Compound  Symmetry  Case  Method  Remark  Result
MoSb2  Pnnm  +1.6% biaxial strain in the (001) plane, other dimensions held  DFT-PBE  -  DOS near E_F (about ±0.2 eV) 0.905 states/eV per atom
IrAg2CuAl2  P-4m2  -  LAK  -  DOS near E_F (about ±0.2 eV) 0.308 states/eV per atom
LiScNbS4  P2/m  -  DFT-PBE  -  DOS near E_F (about ±0.2 eV) 0.318 states/eV per atom
Ru2Co2Zn2SiGe  P-4m2  +6.75% shear strain between [100] and [001]  revPBE  doubtful  DOS near E_F (about ±0.2 eV) 0.383 states/eV per atom
Sr2SnPbO6  P4/mmm  at 2 GPa  DFT-PBE  doubtful  DOS near E_F (about ±0.2 eV) 0.031 states/eV per atom
TaW2Ti  Pmmm  on the lattice of TaW2Mo  DFT-PBE  -  DOS near E_F (about ±0.2 eV) 1.230 states/eV per atom; mean Fermi velocity ⟨v_F⟩ 4.439 10⁵ m/s
CoNiCu  P3m1  -1% uniaxial strain along [1-100]  DFT-PBEsol  -  DOS near E_F (about ±0.2 eV) 1.112 states/eV per atom; mean Fermi velocity ⟨v_F⟩ 2.971 10⁵ m/s; near-E_F spin polarization -67.96 %; maximum site-projected spin moment 1.625 Bohr magnetons
TiVCSn  P3m1  -  revTPSS  -  DOS near E_F (about ±0.2 eV) 0.852 states/eV per atom; mean Fermi velocity ⟨v_F⟩ 1.854 10⁵ m/s
Mn6OsPtN2  P4/mmm  -  DFT-PBE  doubtful  DOS near E_F (about ±0.2 eV) 0.660 states/eV per atom; near-E_F spin polarization 8.21 %; maximum site-projected spin moment 3.236 Bohr magnetons
CaNi2Si  P63/mmc  -  DFT-PBEsol  -  DOS near E_F (about ±0.2 eV) 0.559 states/eV per atom
Co3NiGe4  R3  -  BLYP  doubtful: the k-mesh, or the interpolation on it, may be too coarse  DOS near E_F (about ±0.2 eV) 0.478 states/eV per atom
BiPbO2  P63/mmc  on the lattice of AuPbO2  DFT-PBE  -  DOS near E_F (about ±0.2 eV) 0.816 states/eV per atom
cubic lanthanum ferrite  Pm-3m  at 2.5 GPa  DFT-r2SCAN  -  DOS near E_F (about ±0.2 eV) 0.312 states/eV per atom; near-E_F spin polarization -38.13 %
Ga3AlN2P2  Cm  -  DFT (LDA)  -  DOS near E_F (about ±0.2 eV) 0.035 states/eV per atom
IrPtNi2Si4  Pm  -2.4% biaxial strain in the (100) plane  RPBE  -  DOS near E_F (about ±0.2 eV) 0.261 states/eV per atom
TiCd  P4/nmm  on the lattice of TiAg  DFT-PBEsol  -  DOS near E_F (about ±0.2 eV) 0.764 states/eV per atom